PBEsol run on AlSb (F4̄3m), point defect C_Al, charge state +1 finished: distance from C to Sb (the 4 nearest Sb) = 2.31 Å, stretching force constant between C and Sb (the 4 nearest Sb) = 4.2 eV/Å²
r2SCAN run on cubic GaSb, point defect C_Ga, charge state +1 finished: distance from C to Sb (the 4 nearest Sb) = 2.32 Å, stretching force constant between C and Sb (the 4 nearest Sb) = 3.9 eV/Å²